Ca-In compound Ca2In3 (Fdd2), (100) surface plane, thickness t = 8.1 Å / r2SCAN / work function φ 3.40 eV
lanthanum tin bismuth telluride La8SnBi4Te3 (R-3m), Mo_Bi (site 1 of 2), 1/8 substitution / r2SCAN+SOC (remark: doubtful: it includes the strain energy of another functional's geometry) / substitution energy 5.64 eV
copper cobalt titanium sulfide Cu2CoTi3S8 (R-3m), Br_S (next to 1 Cu and 3 Ti), 1/16 substitution / PBEsol / substitution energy 0.43 eV
As2BaSe6Te2 (P-1), (110) surface plane, thickness t = 8.6 Å / r2SCAN+SOC (remark: doubtful: it includes the strain energy of another functional's geometry) / surface energy σ 0.14 J/m2
half-Heusler LuPtSb (F-43m), As_Sb, 1/8 substitution / HSE06 / calculated energy gap between occupied and unoccupied states 0.100 eV
Al (aluminum) (I4/mmm), Ru_Al, doped with 1.56% ruthenium / r2SCAN+SOC / density of states within about 0.4 eV of the Fermi energy 0.347 states/eV per atom
Hf2Zr2CN3 (P3m1), Sn substituting for Zr (next to 6 N), 1 in 8 / r2SCAN / substitution energy 6.67 eV
Nb-Fe compound Nb5Fe (Cmmm), (100) surface plane, thickness t = 6.8 Å / PBEsol / work function φ 4.67 eV